Simulation summary

* MgZnO2 (Pmn21): HSE06@PBE calculated bandgap 3.5 eV; vs expt.: Mg0.5Zn0.5O (alloy): band gap = 4.5 eV (film, metastable solid solution)
* Pd3HgCd3Sn (Pm), +2% biaxial strain in the (100) plane: GGA-PBE (remark: doubtful) maximum distance from Pd to its first-shell neighbors 3.432 Å
* CuPbAlAs2 (Pmmm): r2SCAN meta-GGA volume per atom 26 A^3/atom
* W3Mo5N8 (Cm): GGA-PBE volume per atom 10 A^3/atom
* ZrPtS4, sheet, -1% uniaxial strain in its plane, at right angles to a shortest lattice vector: GGA-PBEsol energy relative to the unstrained structure 0.633 meV per atom, uniaxial stress as force per unit width (positive for tension) -0.528 N/m
* W2MoN3 (R32), R32 order with 42% unlike pairs: GGA-PBE calculated bandgap 0.0 eV
* Ti3Ni3SiGe2 (P-62m): PET-OMat-S (machine-learned potential) compression modulus 158 GPa
* CuMnSb (I-4m2), +1% biaxial strain in the (001) plane: MACE-MPA-0 (machine-learned potential) energy relative to the unstrained structure 1.033 meV per atom, direction-averaged in-plane stress σip (positive for tension) 0.866 GPa
* YSc2N3 (P-3m1): PET-MAD-S 1.6 (machine-learned potential) volume per atom 12 A^3/atom
* GeSi3O8 (C2), +1.6% biaxial strain in the (001) plane, other dimensions held: MACE-MPA-0 (machine-learned potential) energy relative to the unstrained structure 1.429 meV per atom, direction-averaged in-plane stress σip (positive for tension) 0.892 GPa
* Mo2SSe2Te (P3m1), +1.6% biaxial strain in the (0001) plane: MACE-MPA-0+D3(BJ) (machine-learned potential) volume per atom 21 A^3/atom
* VWSi4 (C2/m), +3% biaxial strain in the (001) plane, other dimensions held: GGA-PBE calculated bandgap 0.0 eV